Simulation summary

According to WC, ordered K1.5Rb0.5AgBi (Pm) (remark: doubtful: it includes the strain energy of another functional's geometry) has a ΔEf of -0.30 eV per atom. According to revTPSS, Cd2Hg2ZnSe5 (R3m) (remark: doubtful: it includes the strain energy of another functional's geometry) has a ΔEf of -0.39 eV per atom.